Computed values

Compound  Space group  Functional  Electric field gradient Vzz at Hg [×10²¹ V/m²]  Mercury electric field gradient (EFG) asymmetry parameter  Absolute value of eQV_zz/h at the mercury nucleus [MHz]  Highest pure quadrupole resonance frequency of mercury [MHz]
HgAsS2Br  P2_1/m  r2SCAN+rVV10  -51.2  0.36  479  245